Crystal  Space group  Theory  Wavenumber of the lowest-lying optical phonon at the Brillouin zone centre (negative if imaginary) [cm⁻¹]
Ga4MgO7  C2/c  GFN1-xTB (tight binding)  -65.78
AuInPd2  Pmm2  PET-OMAD-S (machine-learned potential)  72.08